Formula & Symmetry & Functional & Result \\
\hline
TbH3 & Fm-3m & r²SCAN & absorption cross section per particle volume (C_abs/V) for a small sphere immersed in water, 400 to 700 nm 13 μm²/μm³; absorption cross section per particle volume (C_abs/V) for a small sphere immersed in water, 700 to 1350 nm 3.5 μm²/μm³ \\
monoclinic ErLa2Cs3Te6 & C2/m, No. 12 & r²SCAN+rVV10 & average volume per atom 41.3 Å3/atom \\
cubic AlPdCu2 & F-43m, No. 216 & r²SCAN & nearest-neighbour bond length d(Cu–Al) 2.56 Å; shortest Cu–Cu distance 2.56 Å; nearest-neighbour bond length d(Cu–Pd) 2.56 Å \\
monoclinic Zn2RuY & P2_1/m, No. 11 & r²SCAN & shortest Zn–Zn distance 2.53 Å; nearest-neighbour bond length d(Ru–Zn) 2.61 Å; nearest-neighbour bond length d(Y–Ru) 2.70 Å \\